Simulation summary

r2SCAN gives tetragonal Cu2Ga2La (I4/mmm, #139) a unscreened plasma energy of free electrons of 5.45 eV, a least unscreened plasma energy over polarisations of 4.09 eV, a lowest plasmon of 13.26 eV, a plasmonic quality −ε1/ε2 at 633 nm of 0.68, a sunlight absorbed by an opaque piece of 36 % and a daylight through a 10 nm film of 35 %.
r2SCAN predicts that orthorhombic CeEuNi2Sn4 (Amm2, #38) has a nearest neighbours (Ni–Sn) of 2.46 Å, a nearest neighbours (Eu–Sn) of 3.38 Å and a nearest neighbours (Ce–Sn) of 3.39 Å.
r²SCAN+rVV10 predicts that tetragonal BiCl12Cs4Sb (I41/amd, #141) has a gap slope with pressure of -55.8 meV/GPa, a theoretical gap slope with log volume of 0.82 eV and a hydrostatic bulk modulus of 14.7 GPa.
r2SCAN predicts that NiAs-type vanadium monophosphide has a states at the Fermi level of 0.38 per eV per atom.
r²SCAN+rVV10 gives beta-tellurium(I) iodide an energy of formation of -0.1 eV/atom. When TeI (α, P-1) is measured, the formation enthalpy is -7.95 kJ/mol (298.15 K, vapour pressure).
r2SCAN predicts that trigonal CoGa3Lu2 (P-3m1, #164) has a log moment slope with log volume of 1.50 and a hydrostatic bulk modulus of 95.1 GPa.
r²SCAN+U+rVV10 gives hexagonal BrHMnO (P63mc, #186) an electrons per atom (filled shells, Br 4p) of 5.6 and a band centre from the valence band top (filled shells, Br 4p) of -2.43 eV.
r²SCAN+U gives rhombohedral MnO6Ti2Zn (R3, #146) a hole mass (in the ab plane) of 6.3 m_e and a hole mass (along c) of 4.6 m_e.
r2SCAN gives ScPO4 (P6422) an electrons per atom (filled shells, Sc 3d) of 1.2, a band centre from the valence band top (filled shells, Sc 3d) of -2.84 eV, an electrons per atom (filled shells, P 3p) of 1.0, a band centre from the valence band top (filled shells, P 3p) of -4.68 eV, an electrons per atom (filled shells, O 2p) of 5.0 and a band centre from the valence band top (filled shells, O 2p) of -2.35 eV.
r²SCAN+rVV10 gives rhombohedral Bi2PtTe (R-3m, #166) a permittivity at 633 nm (ε1) of -28 and a permittivity at 633 nm (ε2) of 21.
r2SCAN predicts that monoclinic AuGa3Y3 (C2/m, #12) has an elastic constant (C44) of 63.2 GPa, an elastic constant (C55) of 48.9 GPa, an elastic constant (C66) of 49.9 GPa, an elastic constant (C15) of -0.3 GPa, an elastic constant (C25) of 8.2 GPa and an elastic constant (C35) of 4.7 GPa.
r²SCAN+rVV10 shifted to the HSE06 gap predicts that orthorhombic GdIO4 (Pca21, #29) has a refractive index at 589 nm (along a) of 2.18, a refractive index at 589 nm (along b) of 2.12 and a refractive index at 589 nm (along c) of 2.16.
r2SCAN predicts that monoclinic H4PtTl (C2/c, #15) has a mean Bader basin volume (Pt) of 20.7 Å³, a mean Bader basin volume (Tl) of 34.2 Å³ and a mean Bader basin volume (H) of 7.2 Å³.
r²SCAN+rVV10 gives triclinic In2MnSSe3 (P1, #1) a mean Bader basin volume (Mn) of 15.1 Å³, a mean Bader basin volume (In) of 20.3 Å³, a mean Bader basin volume (Se) of 33.9 Å³ and a mean Bader basin volume (S) of 30.8 Å³.
r2SCAN gives rhombohedral As3PuZn3 (R-3, #148) a mean Bader basin volume (Pu) of 21.6 Å³, a mean Bader basin volume (Zn) of 15.0 Å³ and a mean Bader basin volume (As) of 28.6 Å³.
r2SCAN predicts that Sc4GaC2Sb (P-6m2) has a field gradient Vzz (Ga) of -19.9 ×10²¹ V/m², a field gradient's asymmetry (Ga) of 0.00, a quadrupole coupling size (Ga) of 82.4 MHz, a highest NQR line (Ga) of 41.2 MHz, a field gradient Vzz (C) of 0.46 ×10²¹ V/m² and a field gradient's asymmetry (C) of 0.00.